Simulation summary

elementary step CCH2OH* + * → CCHOH* + H* on Ru(0001) by RPBE//rev-vdW-DF2 → activation barrier from the adsorbed reactant 0.12 eV
elementary step Mo(CH2CHCH2)* + * → Mo(CH2CHCH)* + H* on Mo(110) by optB88-vdW//rev-vdW-DF2 (remark: the same calculation in rev-vdW-DF2 missed its lab check) → activation barrier from the adsorbed reactant 0.88 eV